| Compound | Symmetry | Case | Method | Calculated energy band gap [eV] |
|---|---|---|---|---|
| TiGeO4 | I41/a, No. 88 | - | PBEsol+DMFT | 3.90 |
| In2SeS | - | 2D sheet | HSE06@PBE | 2.45 |
| CoNiAlSi2 | P2/m, No. 10 | (1,1) superlattice | hybrid DFT (HSE06) | 0.00 |
| RhSbS | P213 | - | r2SCANh | 1.59 |
| TiNbCoNiCu2 | P3m1, No. 156 | (1,1) superlattice | DFT (PBEsol) | 0.00 |
| VWO4 | Pmn21 | 2 + 2 superlattice | HISS | 0.00 |
| Ni4InSb | F-43m | - | M06-SX | 0.00 |
| La2Y2PTeSe2 | Pm, No. 6 | (1,1) superlattice | DFT (PBEsol) | 0.00 |